Computed values

[r²SCAN+U] Fe2AlO5B (Pbam): electron effective mass m* = 1.60 m_e
[DFT (r2SCAN)] TlAcP2O8 (R-3): electron effective mass m* = 0.85 m_e
[r²SCAN+U] NaNi(SO4)F·2H2O (P21/m): electron effective mass m* = 50.00 m_e
[r²SCAN+U] Ba2MgMo4O22Se4 (P1): electron effective mass m* = 36.00 m_e
[r²SCAN+U] CrBe2TlF8 (R-3): electron effective mass m* = 47.00 m_e
[DFT (r2SCAN)] TiYSbO6 (P312): electron effective mass m* = 1.20 m_e
[r²SCAN+rVV10] HfCe2Rb2S6 (C2/m): electron effective mass m* = 1.30 m_e
[DFT (r2SCAN)] TaHfInO6 (P-31c): electron effective mass m* = 0.84 m_e
[r²SCAN+rVV10] C6H7O3F (P1): electron effective mass m* = 2.00 m_e
[DFT (r2SCAN)] RbScSe2O6 (P6_3mc): electron effective mass m* = 2.00 m_e
[DFT (r2SCAN)] RuAgO4 (P-1): electron effective mass m* = 3.10 m_e
[DFT (r2SCAN)] KO2 (C2/c): electron effective mass m* = 25.00 m_e
[DFT (r2SCAN)] ordered In1.5Al0.5F3 (Fm-3m): electron effective mass m* = 0.53 m_e
[r²SCAN+rVV10] IrBr2Cl (C2/m): electron effective mass m* = 1.60 m_e
[DFT (r2SCAN)] NbTaMgRa3O9 (P3m1): electron effective mass m* = 1.20 m_e
[r²SCAN+U] Fe4CaBaO8 (P-31m): electron effective mass m* = 21.00 m_e